Calculations on gaseous RhCp(CO)(NCMe)⁺ (doublet, cation of: (acetonitrile)(carbonyl)(cyclopentadienyl)rhodium) with ωB97X-D3(BJ) yield an unpaired spin population on the carbon monoxide ligand from Hirshfeld analysis of 0.06 and a Hirshfeld spin population on the acetonitrile ligand of 0.04.